Simulation summary

r2SCAN+rVV10 predicts that the band of the Si-N stretch of NH bonded to Hf and Si (one mode per cell) at the reacting site after the step N-H* + HfCl4 → N-HfCl3* + HCl on Si(100)-(2×1), with one NH2 and one H on each dimer, and every NH2 on the same side of the row (1.2 nm² cell) (remark: the product may have lower forms) has a share of the named motion in the band of 73 %.
r2SCAN+rVV10 predicts that the band of the Hf-O stretch of O bonded to Hf and Mo (mixed with the skeletal bend at Mo bonded to four F and three O; symmetric Mo-F stretch of F bonded to Hf and Mo; one mode per cell) at the reacting site after the step O-MoF5* + H2O → O-MoF4(OH)* + HF (earlier: MoF6 binds at O-H and loses F as HF) on hydroxylated monoclinic HfO2(-111), with 2.3 terminal OH and 2.3 bridging OH per nm² (1.3 nm² cell) (remark: other bonds also changed, which the equation doesn't show; the product may have lower forms; less sure, as it couples to atoms that were held) has a share of the named motion in the band of 21 %.